DFT results

NiCaRb₂F₆ in No. 123 was studied in r2SCAN+U, where its largest local moment equals 1.73 μ_B, its volume magnetization μ0M equals 0.00 T and its min(E_non-FM) − EFM equals -32 meV per magnetic atom. Co₃WB₂ in No. 166 was studied in r2SCAN, where its largest local moment equals 0.65 μ_B, its volume magnetization μ0M equals 0.00 T, its spin polarization ratio at the Fermi energy (absolute value) equals 0.0 % and its min(E_non-FM) − EFM equals -10 meV per magnetic atom.